crystal  case  functional  remark  result
α-cristobalite SiO2(101) with 4.9 single silanols per nm²  gain peak (mostly the antisymmetric C-H stretch of CH3 bonded to Hf) in the infrared difference spectrum (after less before, reacting groups only, field normal to the surface, 20 cm-1 line width) of the step O-H* + HfCp2Me2 → O-Hf(C5H5)2Me* + CH4, 1.6 nm² cell  r²SCAN+rVV10  such values missed their lab check in r2SCAN+rVV10; the product may have lower forms  band position (harmonic approximation) 3077 cm-1
(110)-oriented silicon with hydrogen surface termination outside the reaction site  band of the rock of GeH3 bonded to Si (mixed with the motion of the slab's own bonds; 4 modes per cell) at the reacting site after the step Ge2H6(g) → GeH3* + GeH3* (at two top atoms that face each other across a trough (bare Si and bare Si)), cell area 1.3 nm²  rev-vdW-DF2  the product may have lower forms; less sure, as it couples to atoms that were held  intensity-weighted band centre (harmonic) 463 cm-1
amorphous InGaZnO$_4$ with 6.9 OH/nm²  band of the bend of OH bonded to Ga and In (mixed with the antisymmetric W-F stretch of F bonded to W; the 4th highest in wavenumber of 4 such; one mode per cell) at the reacting site before the step O-H* + O-WF5* → (O)2WF4* + HF (earlier: WF6 binds at O-H and loses F as HF), cell area 1.2 nm²  r²SCAN+rVV10  such values missed their lab check in r2SCAN+rVV10; one small patch, and a learned potential made the glass  band position (harmonic approximation) 482 cm-1